Simulation summary

Formula  Case  Theory  Remark  Result
amorphous oxide with a metal composition of In:Ga:Zn = 2:1:1  O atom (bonded to 2 In and 1 Zn; 3.85 Å from the defect) at an O vacancy with one H 2.3 Å away (charge -1; as H on metal; the missing O was bonded to 1 In and 2 Ga; the metals nearest to the vacant site are Ga at 1.7 Å, In at 1.7 Å, Ga at 2.2 Å, Zn at 3.2 Å and In at 3.2 Å)  LAK on r2SCAN geometries  such values missed their lab check; a learned potential made the glass; it may ionize in a larger cell; metals trap two of the electrons, and in HSE06 such forms are almost never as stable as charge +1  quadrupole coupling C_Q of ¹⁷O 4.17 MHz
otherwise H-covered Ge(001)-2×1  reaction SiHCl3(g) → SiHCl2* + Cl* (dissociative adsorption; SiHCl2 goes to the Ge atom and Cl to the B atom) at the two atoms of one dimer (bare Ge and bare B), 2.56 nm² cell  RPBE//r2SCAN+rVV10  not checked against measurements; its electronic state is in doubt  reaction energy (from the separated reactants to the product) -0.62 eV
NiCl2* + H* → NiCl* + HCl* reaction on Al/Ni-terminated NiAl(110) predosed to 12.8 H per nm²  0.94 nm² cell  harmonic transition-state theory on RPBE//rev-vdW-DF2  the layer rearranges into a higher form than its reference, and a lower one may exist  log10 of the forward rate constant in s⁻¹ (200 °C, per site at unit coverages) 7.1; log10 of the forward rate constant in s⁻¹ (300 °C, per site at unit coverages) 8.5; log10 of the forward rate constant in s⁻¹ (400 °C, per site at unit coverages) 9.4; log10 of the backward rate constant in s⁻¹ (300 °C, per site at unit coverages) 11.0
Ru(Me-amd)(CO)2 adsorbed on Ru(10-15) precovered with 23.6 B per nm²  1.69 nm² cell, Me-amd: N,N'-dimethylacetamidinate  r2SCAN+rVV10//rev-vdW-DF2  the same calculation in rev-vdW-DF2 missed its lab check on clean surfaces; the search may have missed a lower arrangement of the layer  formation energy (against Ru(s), CH4(g), NH3(g), H2O(g) and H2(g)) 5.12 eV